First-principles data

1. a single Cr adatom on Si(111), with one Cl on each top Si atom: rev-vdW-DF2 (remark: the same calculation in r2SCAN+rVV10 missed its lab check on barriers; the adatom is metastable, as it's lower once it enters or rearranges the surface) adatom migration barrier for hopping in the most favorable direction 0.109 eV